Simulation summary

Calculations on a free-standing (011) film of 8 cation layers cut from polar orthorhombic (Pca21) ZrO2 (polar axis c, at -3% biaxial strain, with 1 × (OH⁻ added on the positive face and H⁺ added on the negative face) per 36 Å² cell) with r2SCAN+rVV10 (remark: not checked against measurements; the bare film is only metastable; it may have no barrier to the lower form; sensitive to the arrangement of H; only metastable) yield a change in ionisation energy from the bare film (from the bulk band edge, mean of both faces) of -0.37 eV.
With r2SCAN+rVV10, we obtain for a vacuum-separated HfO2 (001) slab containing 6 cation planes and constructed from the tetragonal structure (space group P42/nmc) (indexed on a 3.6 × 3.6 × 5.2 Å cell, with 2 × (O replaced by NH) on each face per 25 Å² cell) (remark: not checked against measurements; the bare film is only metastable; it may have no barrier to the lower form; sensitive to the arrangement of H; only metastable) a change in ionisation energy from the bare film (from the bulk band edge, mean of both faces) of -1.86 eV.
Calculations on an isolated slab with 8 metal-atom layers built from bulk ferroelectric Pca21 Hf0.5Zr0.5O2 in the (101) orientation (polar axis c, Hf and Zr in alternate planes, at -1.5% biaxial strain, with 1 × (OH⁻ added on the positive face and H⁺ added on the negative face) per 36 Å² cell) with one-shot HSE06 on r2SCAN+rVV10 orbitals and geometries (remark: not checked against measurements; the bare film is only metastable; sensitive to the arrangement of H) yield a change in ionisation energy from the bare film (from the bulk band edge, mean of both faces) of -0.42 eV.